We ran r2SCAN+rVV10 on triclinic In₃ZnAsSe₄ (space group P1) and found that its K/μ is 1.85, its speed of longitudinal sound waves is 3.44 km s⁻¹, its shear-wave speed cs is 1.93 km s⁻¹, its average speed of sound is 2.15 km s⁻¹, its Debye temperature is 212 K and its minimal lattice thermal conductivity (k_min) is 0.45 W/(m·K).